Simulation summary

Q: What does TASK give for Li3NaO4 (#2) (P-1 site ordering, fraction of unlike pairs = 56%)?
A: The hole effective mass (harmonic mean over directions) is 2.564 m0.

Task: estimate the TPSS result for Ga8P7Sb (#121) (+0.8% biaxial strain parallel to (001)).
Answer: hole effective mass (harmonic mean over directions) 0.193 m0